Mg5In (space group P-62m), +0.75% uniaxial strain along [0001] / LDA (remark: doubtful) / density of states within about 0.2 eV of the Fermi level: 0.425 states/eV per atom
tetragonal Zn2SrGe2 (space group I4/mmm), at 1 gigapascals / BLYP / density of states within about 0.2 eV of the Fermi level: 0.247 states/eV per atom
L12 Co3Ta / PW91 / density of states within about 0.2 eV of the Fermi level: 0.905 states/eV per atom / mean Fermi velocity: 2.661 10⁵ m/s
monoclinic NbV2CN2 (space group Pm) / r²SCAN / density of states within about 0.2 eV of the Fermi level: 0.223 states/eV per atom